(100) orthorhombic MnPt5 surface [Cmmm, no. 65], 7.7 Å film by LDA -> net spin moment 0.71 Bohr magnetons per atom